Computed values

According to rev-vdW-DF2, the reaction Mo(CH3NCH2)(N(CH3)2)3* → Mo(N(CH3)2)3* + CH3NCH2* on Si-terminated Mo5Si3(110) (remark: further bonds break past the saddle) has a Mo-N distance in the transition state (breaking bond) of 2.19 Å, a magnitude of the transition state's imaginary frequency (rigid slab) of 117 cm-1, a net Bader charge on the adsorbate in the transition state of -1.40 e and a zero-point correction to the forward barrier of 0.03 eV.